{"formula": "adsorbate-free Rh (111) facet", "case": "surface Rh atom (bonded to H and 9 Rh, and to Si of the adsorbate; 0.1 Å above the adsorbate-free surface's top heavy atom; one of 3 alike) beside reacted SiH3(NEt2) (split into C4H10NSi (on Rh) and 3 × H (on Rh)), coverage 1.01 per nm²", "xc": "r2SCAN ΔSCF on r2SCAN+rVV10 geometries", "remark": "its lab check passed, but had no case like this; other products may be lower", "binding energy of the Rh 3d5/2 photoemission line (zero at the Fermi level, calibrated using one measured line) [eV]": 307.04, "Rh 3d5/2 core-level shift with respect to the substrate line [eV]": -0.18, "Rh 3d5/2 BE shift from the substrate line (initial-state part only) [eV]": -0.44, "relaxation contribution to the Rh 3d5/2 chemical shift with respect to the substrate peak [eV]": 0.26}
{"formula": "reaction Al(C2H5)2(Cp)* → Al(C2H5)(Cp)* + C2H5* on Al-terminated θ-CuAl2(001)", "xc": "optB88-vdW//rev-vdW-DF2", "remark": "the same calculation in rev-vdW-DF2 missed its lab check; an adsorbate's ring lies on the surface, and has nearly left its metal", "activation barrier relative to the adsorbed reactant [eV]": 0.17}
{"formula": "initially bare Nb(110), after adsorbing 3.3 S per nm²", "case": "0.92 nm² cell", "xc": "r2SCAN+rVV10", "number of severed backbonds in the slab cell": 0}
{"formula": "zinc-blende InSb", "case": "Bi_{In}", "xc": "HSE06", "remark": "an unsure finite-size correction; spin-orbit coupling matters here, and is left out; a lower state may be missing; this method missed its lab check", "E(+/0) - E_VBM [eV]": 0.36, "E_CBM - E(+/0) [eV]": 0.00}
{"formula": "GaInZnO4", "sg": "R3m", "case": "Al_{i}, ordered model, charge +3", "xc": "PBEsol", "remark": "its small supercell probably lowers the symmetry", "on-site force constant of Al along the softest direction [eV/Å²]": 12.2, "intermediate principal value of the onsite force-constant tensor Φ_ii of the aluminum atom [eV/Å²]": 18.3, "largest eigenvalue of the on-site force-constant matrix of Al [eV/Å²]": 29.4}
{"formula": "the reaction CH3NC(CH3)NCH2* → CH3NC(CH3)NCH* + H* on Co/Si-terminated CoSi2(110)", "xc": "r2SCAN+rVV10//rev-vdW-DF2", "remark": "not checked against measurements", "surface reaction energy ΔE, each adsorbate in its own cell [eV]": 0.47}
{"formula": "Al3Ni2", "sg": "P-3m1", "case": "manganese diffusion by exchange with a vacancy, on Al's site, paired with a vacancy of Al", "xc": "r²SCAN", "remark": "this method missed its lab check; an upper bound", "E_a for diffusion at constant c_v [eV]": 0.73}
{"formula": "TS1 structure on the aqueous-phase pathway for Hf–O scission of Hf(OH)3-OHf(OH)3 (a molecular model of HfO2) by the HF2⁻ anion", "case": "6 further explicit waters, etchant at 1 mol/L, a path on which the metal first binds the new group; at this point: Hf-F forms", "xc": "B3LYP-D4/C-PCM", "length of the Hf–O bond to the leaving group [Å]": 2.132, "abs(ν_imag) [cm^-1]": 114, "d(Hf–F) of the forming bond [Å]": 2.846, "forming bond–leaving group bond angle [degrees]": 77}